Compound, Symmetry, Case, Theory, Remark, γ_surf [J m⁻²]
Ti3Ru2Sn3, P-62m, "(10-10) surface, 18.8 Å film", AM05, doubtful: it includes the strain energy of another functional's geometry, 1.92
Cu6 Fe1 Pd5, Immm, "(001) surface plane, thickness t = 17.2 Å", PBEsol, -, 1.74
Ag1 Au2 In1 Sb1, P3m1, "(112̄0) surface plane, thickness t = 8.6 Å", LDA, doubtful: it includes the strain energy of another functional's geometry, 0.70
Ir1 Nb1 Ti1 V1, F4̄3m, "(110) surface plane, thickness t = 6.5 Å", HSE06, doubtful: it includes the strain energy of another functional's geometry, 2.69